* 3C-silicon carbide, Al_Si–C_Si pair, 3C polytype, charge 0, spin 1/2, about Cs symmetry, nucleus: C with 3 Si at 1.85 to 1.87 Å and 1 Al at 1.95 Å, 3.27 Å from the atom with the most spin, mean of 2 alike: HSE06 principal ¹³C hyperfine coupling constant of smallest magnitude 1.65 MHz, principal ¹³C hyperfine coupling constant of intermediate magnitude 1.78 MHz, ¹³C hyperfine tensor eigenvalue with the largest absolute value 19.3 MHz, core polarisation term of the ¹³C isotropic HFCC -6.41 MHz
* α-cristobalite SiO2(101) with 4.9 single silanols per nm², band of the bend of OH bonded to Si (mixed with the Si-O stretch of OH bonded to Si; motion of the slab's own bonds; one mode per cell) at the reacting site before the step O-H* + Hf(NEtMe)4 → O-Hf(NEtMe)3* + HNEtMe, 1.6 nm² cell: rev-vdW-DF2 (remark: such values missed their lab check in r2SCAN+rVV10) harmonic frequency 976 cm^-1
* CuBr(110), reaction Cu(NH3)* + Br* → Cu vacancy + CuBr(NH3)(g) at a top Cu atom (originally bonded to 3 Br), cell area 1.78 nm²: RPBE//r2SCAN+rVV10 (remark: not checked against measurements; the whole slab distorted, so it may not be the real surface) energy to desorb the etch product 0.40 eV
* gaseous MgMeCl, name: chloro(methyl)magnesium: binary-encounter-Bethe (BEB) theory on G0W0 levels//ωB97X-D3(BJ) (remark: not checked against measurements) total electron-impact ionization cross section Q_ion(100 eV) 9.17 Å², total electron-impact ionization cross section Q_ion(200 eV) 6.88 Å², total electron-impact ionization cross section Q_ion(500 eV) 3.86 Å², total electron-impact ionization cross section Q_ion(1000 eV) 2.29 Å²
* fully strained Al0.25Ga0.75N on (0001) GaN, N atom (bonded to 4 Ga at 1.95 to 2.08 Å; 3.0 Å from the defect's centre; 6.2 Å into the GaN from the interface at the N face (000-1) of GaN) at an N vacancy (charge -1; 6.2 Å into the GaN from the interface at the N face (000-1) of GaN) in a stack: PBEsol ΔSCF on HSE06 geometries (remark: atoms' shifts narrowly missed their lab check; one small model of the interface; the alloy is an ordered stand-in) ΔBE(N 1s) vs. the interior average of defect-free GaN -0.38 eV, initial-state term of the N 1s XPS chemical shift, measured from the mean peak position within the GaN layer of the defect-free model -0.20 eV, final-state shift ΔE_fin(N 1s) relative to the defect-free GaN interior mean -0.18 eV
* germanium, Cu_Ge defect, at the measured lattice, charge -2, spin 1/2, about Cs symmetry, nucleus: Ge with 4 Ge at 2.45 to 2.46 Å, 2.46 Å from the atom with the most spin, mean of 2 alike: HSE06 (remark: probably depends on the cell's size; sensitive to the k-mesh) net unpaired spin inside the atomic Voronoi polyhedron 0.031 electrons, integrated s spin density inside the atomic PAW sphere 0.002 electrons, p-projected spin magnetization within the atom's PAW sphere 0.013 electrons, d-projected spin magnetization within the atom's PAW sphere 0.002 electrons
* 2H-molybdenum ditelluride, Sr_Mo defect, dopant-favourable growth limit, (Δμ_Sr, Δμ_Mo) = (-4.04, -0.92) eV with respect to the elements: r2SCAN+rVV10 with HSE06 band edges (remark: not converged with the cell's size; not checked against measurements) defect formation energy of the 0 charge state for E_F at the valence band edge 4.95 eV
* amorphous In-Ga-Zn oxide (In:Ga:Zn = 1:1:4), O atom (neighbours Ga at 1.82 Å (which has 4 O), Zn at 1.90 Å (3 O), Zn at 1.95 Å (4 O); 3.13 Å from the defect) at an O vacancy (charge 0; the missing O was bonded to 3 Zn; nearest metals Zn at 1.6 Å, Zn at 1.7 Å, Zn at 2.1 Å, Zn at 3.0 Å and Zn at 3.0 Å): r2SCAN (remark: not checked against measurements; a learned potential made the glass; with the core hole its sign may differ) initial-state O 1s core-level binding energy shift relative to the O average in the defect-free film -0.14 eV, initial-state O 1s core-level binding energy shift relative to the same atom in the defect-free structure 0.30 eV